First-principles data

Q: What does r²SCAN give for neutral v$_{\mathrm{Si}}$ (site 3 of 4) in orthorhombic Ge5 Si4 Sn1 (Imm2, #44) (30-atom cell, chemical potentials of the pure elements)?
A: The E$_{form}$ is 3.06 eV.

Q: What does LDA give for neutral v$_{\mathrm{S}}$ in monoclinic Na1 Rb1 S2 Zn1 (C2/c, #15) (30-atom cell, chemical potentials of the pure elements) (remark: doubtful: it includes the strain energy of another functional's geometry)?
A: The E$_{form}$ is 3.83 eV.

Q: What does r2SCAN+rVV10 give for neutral v$_{\mathrm{Co}}$ in monoclinic Co1 La1 N3 (C2/m, #12) (30-atom cell, chemical potentials of the pure elements) (remark: doubtful: it includes the strain energy of another functional's geometry)?
A: The E$_{form}$ is 1.05 eV.

Q: What does PET-OMat-S (machine-learned potential) give for neutral Ti$_{\mathrm{i}}$ in hexagonal As3 Ga3 Ti10 (P-62m, #189) (48-atom cell, chemical potentials of the pure elements)?
A: The E$_{form}$ is 2.15 eV.

Q: What does MACE-MPA-0 (machine-learned potential) give for a neutral Bi vacancy (12-fold site) in La7Bi3N2 (I4/mmm) (24-atom cell, from the pure elements)?
A: The E$_{form}$ is 3.58 eV.

Q: What does SevenNet-l3i5 (machine-learned potential) give for a neutral Zn-on-Ba antisite in Ba2ZnUO6 (Fm-3m) (30-atom cell, from the pure elements)?
A: The E$_{form}$ is 4.38 eV.

Q: What does r²SCAN give for neutral v$_{\mathrm{Sc}}$ (site 2 of 2) in tetragonal Ba4 O10 Sc3 (I4/mmm, #139) (34-atom cell, chemical potentials of the pure elements)?
A: The E$_{form}$ is 15.51 eV.

Q: What does r2SCAN+D3(BJ)-ATM give for a neutral Ca-on-Sb antisite (3-fold site) in CaSb3 (C2/m) (32-atom cell, Sb-rich) (remark: doubtful: it includes the strain energy of another functional's geometry)?
A: The E$_{form}$ is 1.04 eV.

Task: estimate the GGA-PBEsol result for neutral Ti$_{\mathrm{Ru}}$ (next to 4 Al, 1 Nb and 3 Ti) in monoclinic Al3 Nb1 Ru6 Ti2 (C2/m, #12) (24-atom cell, chemical potentials of the pure elements).
Answer: E$_{form}$ 0.75 eV

Q: What does HSE give for neutral Ge$_{\mathrm{S}}$ in rhombohedral Ge4 S1 Se1 Te2 (R3m, #160) (32-atom cell, chemical potentials of the pure elements) (remark: doubtful: it includes the strain energy of another functional's geometry)?
A: The E$_{form}$ is 1.72 eV.

Q: What does r²SCAN give for a neutral W vacancy (site 2 of 2) in WIr2Co (Amm2) (32-atom cell, from the pure elements) (remark: doubtful)?
A: The E$_{form}$ is 2.99 eV.

Task: estimate the BEEF-vdW result for neutral Va$_{\mathrm{V}}$ (next to 8 V) in cubic V3 W1 (Fm-3m, #225) (W-rich case, periodic cell with 32 atoms) (remark: doubtful: it includes the strain energy of another functional's geometry).
Answer: E$_{form}$ 2.98 eV

Task: estimate the mBEEF result for a neutral Se vacancy (site 2 of 3) in PdSe6Br2 (P-1) (27-atom cell, from the pure elements) (remark: doubtful: it includes the strain energy of another functional's geometry).
Answer: E$_{form}$ 0.89 eV

Task: estimate the r2SCAN+D3(BJ) result for neutral Ir$_{\mathrm{Te}}$ in trigonal Ir1 La6 Te2 (P31m, #157) (27-atom cell, chemical potentials of the pure elements).
Answer: E$_{form}$ 3.17 eV

Task: estimate the mBEEF result for neutral Ta$_{\mathrm{W}}$ in orthorhombic Hf1 Si2 Ta1 W2 (Fmm2, #42) (36-atom cell, chemical potentials of the pure elements) (remark: doubtful: it includes the strain energy of another functional's geometry).
Answer: E$_{form}$ -0.79 eV

Task: estimate the r²SCAN result for neutral v$_{\mathrm{Na}}$ (site 1 of 2) in monoclinic Na$_3$BS$_3$ (sodium orthothioborate) (C2/c, #15) (28-atom cell, chemical potentials of the pure elements).
Answer: E$_{form}$ 3.20 eV

Task: estimate the r²SCAN result for a neutral Mn-on-Ti antisite in Ti2MnTe6 (P-3m1) (36-atom cell, from the pure elements) (remark: doubtful: it includes the strain energy of another functional's geometry).
Answer: E$_{form}$ 1.40 eV

Q: What does HSE give for neutral v$_{\mathrm{Ca}}$ in orthorhombic Ca1 Cu1 S2 Sc1 Te1 (Cmcm, #63) (36-atom cell, chemical potentials of the pure elements) (remark: doubtful: it includes the strain energy of another functional's geometry)?
A: The E$_{form}$ is 4.28 eV.

Task: estimate the r²SCAN result for neutral As$_{\mathrm{i}}$ in tetragonal As1 Np1 S1 (P4/nmm, #129) (24-atom cell, chemical potentials of the pure elements) (remark: doubtful: it includes the strain energy of another functional's geometry).
Answer: E$_{form}$ 3.63 eV

Task: estimate the GGA-PBEsol result for neutral v$_{\mathrm{Nb}}$ in monoclinic Ba2 N3 Nb1 (C2/c, #15) (24-atom cell, chemical potentials of the pure elements).
Answer: E$_{form}$ 11.82 eV

Q: What does GGA-PBEsol give for neutral Al$_{\mathrm{Pt}}$ in tetragonal Al2 Pt1 Y1 Zn1 (I4mm, #107) (25-atom cell, chemical potentials of the pure elements)?
A: The E$_{form}$ is 1.72 eV.

Q: What does HSE give for a neutral N interstitial in Zr3IrRh2Zn3 (P31m) (27-atom cell, from the pure elements) (remark: doubtful: it includes the strain energy of another functional's geometry)?
A: The E$_{form}$ is -1.34 eV.

Task: estimate the HSE result for a neutral Pd-on-In antisite in Pd5InGe (P4/mmm) (28-atom cell, from the pure elements) (remark: doubtful: it includes the strain energy of another functional's geometry).
Answer: E$_{form}$ 2.41 eV

Q: What does GGA-PBEsol give for neutral v$_{\mathrm{Ca}}$ (site 2 of 2) in trigonal Au2 Ca2 P1 Sb1 (P3m1, #156) (24-atom cell, chemical potentials of the pure elements) (remark: doubtful)?
A: The E$_{form}$ is 2.93 eV.

Q: What does HSE give for neutral Nb$_{\mathrm{Ge}}$ (next to 8 Ge, 2 Nb, 1 Si and 3 Ti) in monoclinic Ge5 Nb1 Si3 Ti3 (P2, #3) (36-atom cell, chemical potentials of the pure elements) (remark: doubtful: it includes the strain energy of another functional's geometry)?
A: The E$_{form}$ is 1.30 eV.

Q: What does GGA-PBEsol give for neutral Sn$_{\mathrm{Ga}}$ (site 1 of 2) in tetragonal Ga2 N4 Sn1 Zn1 (I-4, #82) (40-atom cell, chemical potentials of the pure elements)?
A: The E$_{form}$ is 2.09 eV.

Task: estimate the r2SCAN+SOC result for neutral v$_{\mathrm{Nb}}$ (14-fold site) in trigonal Mo1 Nb2 Ta2 W7 (P3m1, #156) (36-atom cell, chemical potentials of the pure elements) (remark: doubtful: it includes the strain energy of another functional's geometry).
Answer: E$_{form}$ 4.45 eV

Task: estimate the r²SCAN result for neutral Pb$_{\mathrm{i}}$ in tetragonal Pb1 Pt5 Si1 (P4/mmm, #123) (28-atom cell, chemical potentials of the pure elements).
Answer: E$_{form}$ 4.18 eV

Task: estimate the PET-OMat-S (machine-learned potential) result for a neutral Cu-on-Si antisite (next to 4 Cu and 4 Zr) in ZrNbCu2Si4 (P4mm) (32-atom cell, from the pure elements).
Answer: E$_{form}$ 1.23 eV

Q: What does HSE give for neutral v$_{\mathrm{S}}$ (site 2 of 4) in trigonal S2 Se1 Te1 W2 (P3m1, #156) (36-atom cell, chemical potentials of the pure elements) (remark: doubtful: it includes the strain energy of another functional's geometry)?
A: The E$_{form}$ is 3.74 eV.

Task: estimate the r2SCAN+rVV10 result for neutral S$_{\mathrm{i}}$ in tetragonal Mg1 S3 Zn2 (I-4m2, #119) (30-atom cell, chemical potentials of the pure elements) (remark: doubtful: it includes the strain energy of another functional's geometry).
Answer: E$_{form}$ 1.27 eV

Task: estimate the PET-OMat-S (machine-learned potential) result for a neutral Sc vacancy in ScVAu4 (P4/mmm) (24-atom cell, from the pure elements).
Answer: E$_{form}$ 3.14 eV